Computed values

## rutile GeO2 [P42/mnm], Cd on Ge's site, charge -1, spin 1/2, about D2h symmetry, nucleus: Cd with 6 O at 2.07 to 2.11 Å, part of the defect and with the most spin
r²SCAN on HSE06 geometries results
remark: the isotropic part lacks core polarization
isotropic ¹¹¹Cd hyperfine coupling a: 310 MHz
axial ¹¹¹Cd hyperfine coupling b (A∥ = a + 2b): 87.3 MHz

## quartz (silicon dioxide) [P3_221], Cd replacing Si (CdSi), charge -1, spin 1/2, about C1 symmetry, nucleus: Cd with 4 O at 2.03 to 2.40 Å, part of the defect, 2.4 Å from the atom with the most spin
r²SCAN on HSE06 geometries results
remark: the isotropic part lacks core polarization
isotropic ¹¹¹Cd hyperfine coupling a: 49.0 MHz
axial ¹¹¹Cd hyperfine coupling b (A∥ = a + 2b): 3.11 MHz

## baddeleyite (zirconium oxide), Cd replacing Zr (CdZr), charge -1, spin 1/2, about C1 symmetry, nucleus: Cd with 7 O at 2.16 to 2.48 Å, part of the defect, 2.48 Å from the atom with the most spin
r²SCAN on HSE06 geometries results
remark: this charge is never the stable one; the isotropic part lacks core polarization
isotropic ¹¹¹Cd hyperfine coupling a: 131 MHz
axial ¹¹¹Cd hyperfine coupling b (A∥ = a + 2b): -12.3 MHz

## α-gallium(III) nitride, Cd-Mg pair (CdGa–MgGa), charge -1, spin 1/2, about Cs symmetry, nucleus: Cd with 4 N at 2.14 to 2.25 Å, part of the defect, 2.25 Å from the atom with the most spin
PBEsol on HSE06 geometries results
remark: the isotropic part lacks core polarization
isotropic ¹¹¹Cd hyperfine coupling a: 172 MHz
axial ¹¹¹Cd hyperfine coupling b (A∥ = a + 2b): -35.3 MHz

## zinc-blende indium(III) phosphide [F-43m], C-Cd pair (CP–CdIn), charge -1, spin 1/2, about C3v symmetry, nucleus: Cd with 3 P at 2.56 Å and 1 C at 2.67 Å, part of the defect, 2.67 Å from the atom with the most spin
DD-PBE0 on HSE06 geometries results
remark: the isotropic part lacks core polarization
isotropic ¹¹¹Cd hyperfine coupling a: 142 MHz
axial ¹¹¹Cd hyperfine coupling b (A∥ = a + 2b): -34.5 MHz